We ran PBEsol on rescaled r²SCAN geometries on one fluorine atom introduced into the amorphous Ru72B28 structure (in one cell, at the highest saddle of the easiest endless path, with nearby atoms Ru 2.06, Ru 2.08, Ru 2.08, Ru 2.14, Ru 2.60 Å away, without zero-point energy) (remark: not checked against measurements; for H in metallic glasses such barriers are mostly above the measured ones; a learned potential made the glass) and found that its Ea for permeation from F2(g) per atom is 1.77 eV. When a Cu atom occupying an Al lattice site in cubic GaAl3P4 (P-43m) (an ordered alloy) is calculated with r2SCAN, the Bader charge on Cu for defect charge state q = +1 is 0.40 e and the Bader charge on Cu for defect charge state q = -2 is 0.27 e. We ran LAK on r²SCAN geometries on an H atom (neighbours Ga at 1.64 Å (which has 4 O), In at 2.16 Å (5 O); nearest O at 2.42 and 2.56 Å) at an O vacancy with one H 2.0 Å away (charge -1; as H on metal; the missing O was bonded to 3 In; the metals nearest to the vacant site are In at 1.7 Å, In at 1.7 Å, In at 2.2 Å, Ga at 3.6 Å and Ga at 3.6 Å) in a-InGaZnO (In:Ga:Zn = 3:1:2) (remark: such values missed their lab check, which had only other elements; a learned potential made the glass; metals trap two of the electrons, and in HSE06 such forms are almost never as stable as charge +1) and found that its C_Q (e²qQ/h) of ²H is 0.058 MHz and its asymmetry parameter of the nuclear quadrupole interaction is 0.34. We ran PBEsol on rescaled r²SCAN geometries on a suspended (100)-oriented film, 0.44 nm in thickness, of cubic tantalum nitride (Fm-3m) (2 atomic layers, 300 K, current along [001]) (remark: not checked against measurements) and found that its ballistic electrical conductance per unit width with a rigid -0.2 eV shift of the Fermi level is 8.16 G₀/nm, its ballistic electrical conductance per unit width with a rigid -0.1 eV shift of the Fermi level is 8.53 G₀/nm, its ballistic electrical conductance per unit width with a rigid +0.1 eV shift of the Fermi level is 9.21 G₀/nm and its ballistic electrical conductance per unit width with a rigid +0.2 eV shift of the Fermi level is 9.44 G₀/nm. We ran HSE06-D3(BJ)//r²SCAN+rVV10 with a ωB97M-V cluster correction on the etch step (*O)SiF3 + Cl(g) → *O• + SiClF3(g) (Cl• breaking the last Si-O back bond, from the Si side; once the site has reacted with 2 HF) on F-covered α-cristobalite SiO2(101), 4.9 F per nm² (1.63 nm² cell) (remark: not checked against measurements) and found that its desorption energy of the gaseous reaction product is 0.39 eV. When Te on O's site in bixbyite In2O3 (Ia-3) (net spin 1 μB at charge +3 and 0 μB at charge +2, in a metastable form at charge +2) is calculated with HISS (remark: it has rearranged away from the named sites; one charge is never the lowest (negative U); the host also self-traps holes; such values missed their lab check), the photon energy of vertical emission on hole capture at charge +2, if radiative is 0.90 eV and the vertical absorption energy for exciting a valence band electron to the defect at charge +3 is 3.33 eV. When a Co atom occupying a Si lattice site in 3C-silicon carbide (net spin 3 μB at charge 0 and 4 μB at charge -1, in a metastable form at charge 0) is calculated with r2SCAN (remark: a lower electronic state was found; the spin is unsure; the carrier changes its orbital on the way; such barriers missed their lab check, and real ones can be far lower), the Marcus electron-capture barrier, q = 0 is 0.19 eV and the ΔEb for h⁺ capture (Marcus), initial charge state -1 is 0.26 eV. We ran PBEsol on HSE06 geometries on a N vacancy next to a Hf atom occupying an Al lattice site in aluminum nitride (charge -1, spin 1/2, about C1 symmetry, nucleus: Al with 4 N at 1.87 to 1.90 Å, 5.28 Å from the atom with the most spin) and found that its e²qQ/h of ²⁷Al is 2.09 MHz and its integrated spin magnetization in the atom's Voronoi volume is 0.011 electrons. We ran PBEsol on rescaled r²SCAN geometries on an unsupported nanowire of diameter 0.61 nm with its axis along [2-1-10], made of hexagonal titanium (P63/mmc) (5 atoms per repeat) (remark: this method missed its lab check on elements' work functions; partly reconstructed from the ideal cut) and found that its work function Φ is 3.65 eV. We ran rev-vdW-DF2 on Ru(tmm)(CO)3 adsorbed on Al-terminated RuAl(100) precovered with 3.1 CH3CH(CH2)CH3 per nm² (1.61 nm² cell, tmm: trimethylenemethane) and found that its d(C_ads–Al_surf), shortest is 2.04 Å, its d(O_ads–Al_surf), shortest is 1.93 Å, its longest ruthenium-carbon bond length in the adsorbate is 2.37 Å, its longest C–C bond in the adsorbed species is 1.48 Å and its longest carbon-oxygen bond length in the adsorbate is 1.26 Å. When an In atom (bonded to 5 O at 2.07 to 2.25 Å; 3.3 Å from the defect's centre; 0.6 Å into the amorphous InGaZn4O7 from the interface) at an O vacancy (charge 0; 2.0 Å into the amorphous InGaZn4O7 from the interface) in a stack of non-crystalline HfO2 layer over a non-crystalline InGaZn4O7 underlayer is calculated with r²SCAN ΔSCF on HSE06 geometries (remark: atoms' shifts narrowly missed their lab check; one small model of the interface; includes a wider rearrangement of the stack; atoms move off their sites), the ΔEB(In 3d) referenced to the average line position inside the a-InGaZn4O7 layer without the defect is 0.29 eV. When a Ti atom occupying a Hf lattice site next to a La atom occupying a Hf lattice site in HZO (Pc) (polar orthorhombic phase, Hf and Zr in alternate (001) planes, charge 0, spin 1/2, about C1 symmetry, nucleus: O with 1 Hf at 2.13 Å, 1 Ti at 2.16 Å, 1 O at 2.23 Å and 1 Zr at 2.26 Å, with the most spin) is calculated with HSE06 (remark: a lower, rearranged state exists), the site-projected net spin of p character (PAW sphere) is 0.524 electrons. We ran DD-RSH-CAM on Cr on Zn's site in ZnInGaO4 (R3m) (remark: less sure for a partly filled d or f shell; a charge may not be stable; the carriers may be the host's own; the host's gap may be too wide; this method missed its lab check) and found that its E(4+/3+) - E_VBM is 0.10 eV. When a Ga dangling bond (backed by two As and one O) with Si in place of the Ga near the interface of Al2O3 on Ga-terminated GaAs(001) (0.7 Å into the GaAs from interface 1, the upper cation-terminated (001) face of GaAs against Al2O3) is calculated with HISS (remark: one site in one model; one charge is only metastable; the same calculation in HSE06 missed its lab check), the defect transition level (0/-1) above EV of GaAs is 2.51 eV. When an isolated slab with 10 metal-atom layers built from bulk ferroelectric Pca21 HfO2 in the (111) orientation (polar axis c, with 1 × (F⁻ added on the positive face and O replaced by F on the negative face) per 45 Å² cell) is calculated with r²SCAN+rVV10 (remark: not checked against measurements), the surface energy γ (mean of both faces, relative to the crystal and free HF and H2O at 0 K) is 1.12 J m-2, the energy with respect to the bulk monoclinic (P21/c) phase and isolated HF and H2O molecules at 0 K is 202.1 meV per cation, the energy of the parent bulk crystal relative to the bulk monoclinic (P21/c) phase is 44.8 meV per cation, the formation energy per surface charge pair from the bare film and HF, with H2O as byproduct (negative values are favorable) is -4.690 eV, the vacuum level offset ΔE_vac (positive polar face minus negative polar face) is 0.98 eV and the IE shift vs. bare film (from bulk Ev, avg. of both faces) is 0.21 eV. When an O atom (bonded to 2 In and 1 Ga; 3.51 Å from the defect) at interstitial H (charge -1; as a hydroxyl; nearest metals Ga at 2.3 Å, Ga at 2.8 Å, Ga at 2.8 Å, Ga at 2.8 Å and Ga at 3.2 Å) in amorphous In-Ga oxide (In:Ga = 1:5) is calculated with LAK on r²SCAN geometries (remark: such values missed their lab check; a learned potential made the glass; the structure isn't a minimum in HSE06; metals trap two of the electrons, and in HSE06 such forms are almost never as stable as charge +1), the ¹⁷O C_Q is 5.17 MHz.